Pt2NiCu9 (P4/mmm), -3% biaxial strain in the (110) plane, other dimensions held / DFT (LDA) / E$_{strain}$ 34.36 meV/atom / direction-averaged in-plane stress σ$_{ip}$ (positive for tension) -16.88 GPa